Computed values

rev-vdW-DF2//r2SCAN+rVV10 predicts that the reaction BCl2* → BCl* + Cl* (decomposition of an adsorbed fragment; the group's Cl moves to a surface Ge atom that is three or more bonds from its site, and its B atom bonds to a surface Ge atom that is bonded to its site) at neighbouring atoms of two dimers in one row (Ge-BCl2 and Ge-Cl) on otherwise clean germanium (001)-(2×1) surface (2.56 nm² supercell) (remark: not checked against measurements; other bonds change too) has a reaction energy (ΔE_rxn) of 0.36 eV. optB88-vdW//rev-vdW-DF2 predicts that the reaction Ru(CH3NC(CH3)NCH2)(Me-amd)* → Ru(Me-amd)* + CH3NC(CH3)NCH2* on Al/Ru-terminated RuAl(110) (Me-amd: N,N'-dimethylacetamidinate) (remark: this method puts whole depositions too far uphill) has a ΔE_rxn (species adsorbed separately) of 0.35 eV. rev-vdW-DF2 predicts that CH3CH2OH* → CH3CHOH* + H* on Cp-precovered Rh(111) (1.9 Cp/nm²) (supercell area of 1.57 nm²) (remark: not checked against measurements) has a ΔE_rxn (species adsorbed separately) of -0.12 eV. rev-vdW-DF2 gives *CH3CHCH → *CH3CCH + *H on NiAl(100) (Al-terminated) (remark: not checked against measurements) a ΔE_rxn (species adsorbed separately) of -0.33 eV.